DFT results

tetragonal InPd5As (space group P4/mmm) was studied in PBEsol+SOC, where its density of states within about 0.2 eV of the Fermi level equals 0.159 states/eV per atom.
tetragonal Ca2CdAl7 (space group P4mm) was studied in SG4, where its energy of formation equals -0.17 eV/atom.